{"compound": "KThSb2Se6", "space_group": "P2_1/c, No. 14", "method": "r2SCAN+rVV10", "field gradient Vzz (K) [×10²¹ V/m²]": 1.07, "field gradient's asymmetry (K)": 0.31, "quadrupole coupling size (K) [MHz]": 1.55, "highest NQR line (K) [MHz]": 0.790, "field gradient Vzz (Th) [×10²¹ V/m²]": -10.6, "field gradient's asymmetry (Th)": 0.65}
{"compound": "CaAgZn2Al2", "space_group": "P-3m1, No. 164", "method": "DFT (r2SCAN)", "remark": "metallic, and in good metals electrons carry most of the heat", "bulk over shear modulus": 1.80, "longitudinal sound speed [km/s]": 4.77, "transverse sound speed [km/s]": 2.70, "mean sound speed [km/s]": 3.00, "Debye temperature [K]": 334, "minimum lattice thermal conductivity [W/(m K)]": 0.79}
{"compound": "Ac2Pd2Au", "space_group": "Cmmm", "method": "DFT (r2SCAN)", "states at Fermi level with spin-orbit coupling [per eV per atom]": 0.62}
{"compound": "Cu3SeS2", "space_group": "Cmcm, No. 63", "method": "DFT (r2SCAN)", "unscreened plasma energy of free electrons [eV]": 3.40, "least unscreened plasma energy over polarisations [eV]": 1.23, "lowest plasmon [eV]": 1.81, "width of clear window above plasmon [eV]": 0.36, "sunlight absorbed by an opaque piece [%]": 60, "daylight through a 10 nm film [%]": 64}
{"compound": "Fe6Co", "space_group": "C2/m", "method": "DFT (r2SCAN)", "site moments (Co) [μB]": 1.90}
{"compound": "La3Mg2Ga4", "space_group": "C2/m, No. 12", "method": "DFT (r2SCAN)", "formation energy [eV per atom]": -0.57}
{"compound": "Tl3BiNp2S6", "space_group": "C2/m, No. 12", "method": "hybrid DFT (HSE06)", "theoretical least direct gap [eV]": 1.42}
{"compound": "RbSF5", "space_group": "Pnma, No. 62", "method": "DFT (r2SCAN)", "field gradient Vzz (Rb) [×10²¹ V/m²]": -1.42, "field gradient's asymmetry (Rb)": 0.59, "quadrupole coupling size (Rb) [MHz]": 4.59, "highest NQR line (Rb) [MHz]": 2.43, "field gradient Vzz (S) [×10²¹ V/m²]": -13.6, "field gradient's asymmetry (S)": 0.00}
{"compound": "BaPt2AlSn", "space_group": "P2_1/m, No. 11", "method": "DFT (r2SCAN)", "states at Fermi level with spin-orbit coupling [per eV per atom]": 0.59}
{"compound": "NiInZrSe3", "space_group": "P2_1/m, No. 11", "method": "DFT (r2SCAN)", "mean Bader basin volume (Ni) [Å³]": 12.9, "mean Bader basin volume (In) [Å³]": 27.1, "mean Bader basin volume (Zr) [Å³]": 13.5, "mean Bader basin volume (Se) [Å³]": 29.2}
{"compound": "Ba3PdAu3", "space_group": "Imm2, No. 44", "method": "DFT (r2SCAN)", "formation energy [eV per atom]": -0.75}
{"compound": "Ca4Ta2O9", "space_group": "P-3c1, No. 165", "method": "r2SCAN + SOC", "valence spin splitting [meV]": 0.00, "valence spin splitting coefficient α [eV Å]": 0.00, "conduction spin splitting [meV]": 0.00, "conduction spin splitting coefficient α [eV Å]": 0.00}